First-principles data

| crystal | space group | system | functional | summed spin population Σρ(C) [electrons] | summed spin population Σρ(Cu) [electrons] | summed spin population Σρ(Si) [electrons] |
|---|---|---|---|---|---|---|
| 4H-carborundum | P6_3mc | copper substitutional on silicon (Cu_Si), 4H crystal, hexagonal (h) silicon lattice site, Q = -2, electron spin 1/2, roughly Cs defect geometry | DD-PBE0 on HSE06 geometries | 0.54 | 0.40 | 0.06 |